Crystal, Symmetry, Functional, Result
BaF8K2Np, #119, r2SCAN+U, depth of the opposite-spin VBM below the overall VBM 1.97 eV; spin splitting between the conduction band edges 1.00 eV
Co3Cr8NiS16, #160, r2SCAN, energy separation to the next valence band of the same spin 0.00 eV
CmOCl, #129, r2SCAN, largest spin magnetic moment in an atom-centered sphere 6.37 μ_B
RuTa2V, #123, r2SCAN, plasma frequency 4.92 eV; rms Fermi velocity ⟨v_F²⟩^(1/2) 5.51 ×10⁵ m/s; λ × ρ0 11.9 ×10⁻¹⁶ Ω m²; smallest principal plasma frequency 4.89 eV; largest intraband plasma frequency 4.98 eV; product of bulk resistivity and mean free path (ρ0λ) along the optimal axis 11.9 ×10⁻¹⁶ Ω m²